Computed values

Compound	Functional	Remark	Result
largely disordered Ca₃Hf–a-ZrO₂ interface, interfacial oxygen 4.5 nm⁻²	r²SCAN	a learned potential made the glass; this method failed its lab check	effective work function 3.551 eV
TaTe₂ (20-1) (C2/m)/ZrSi₂ (010) (Cmcm)	r2SCAN+rVV10	-	minimum distance across the interface d_min 2.83 Å; contact potential difference Φ(film) − Φ(substrate) 1.52 eV